Simulation summary

DFT-PBEsol run on LuIn2Al (P4/mmm, No. 123) finished: resistivity–mean free path product in the basal plane = 10.22 10⁻¹⁶ Ω m², c-axis resistivity–mean free path product = 12.37 10⁻¹⁶ Ω m², VRH Poisson's ratio = 0.269, longitudinal sound velocity v_l (polycrystalline) = 3.767 km/s, v_t (polycrystal) = 2.117 km/s, θ_D from elastic constants = 253.0 K
DFT-PBEsol run on BaRhAs2 (R-3m, No. 166) finished: resistivity–mean free path product in the basal plane = 14.58 10⁻¹⁶ Ω m², c-axis resistivity–mean free path product = 30.92 10⁻¹⁶ Ω m²
DFT-r2SCAN run on BaCu2Ga (R-3m, No. 166) finished: resistivity–mean free path product in the basal plane = 10.65 10⁻¹⁶ Ω m², c-axis resistivity–mean free path product = 53.19 10⁻¹⁶ Ω m²
DFT-PBEsol run on La2PtZnSi2 (P-6m2) finished: resistivity–mean free path product in the basal plane = 16.04 10⁻¹⁶ Ω m², VRH Poisson's ratio = 0.296, longitudinal sound velocity v_l (polycrystalline) = 4.471 km/s, v_t (polycrystal) = 2.406 km/s, θ_D from elastic constants = 286.2 K
DFT-PBEsol run on TiIrNiZn (I-4m2, No. 119) finished: resistivity–mean free path product in the basal plane = 45.05 10⁻¹⁶ Ω m², VRH Poisson's ratio = 0.336, longitudinal sound velocity v_l (polycrystalline) = 5.251 km/s, v_t (polycrystal) = 2.611 km/s, θ_D from elastic constants = 370.0 K
DFT-r2SCAN run on Pt2PdGa (P4/mmm, No. 123) finished: resistivity–mean free path product in the basal plane = 7.608 10⁻¹⁶ Ω m², c-axis resistivity–mean free path product = 10.85 10⁻¹⁶ Ω m²
DFT-r2SCAN run on HfTiCu (I4mm, No. 107) finished: resistivity–mean free path product in the basal plane = 15.53 10⁻¹⁶ Ω m², c-axis resistivity–mean free path product = 31.89 10⁻¹⁶ Ω m²
revTPSS run on Mo (molybdenum), biaxially strained by +1.6% in the (111) plane finished: resistivity–mean free path product in the basal plane = 6.213 10⁻¹⁶ Ω m², c-axis resistivity–mean free path product = 6.275 10⁻¹⁶ Ω m², mean in-plane stress σ_∥ (positive = tensile) = 7.188 GPa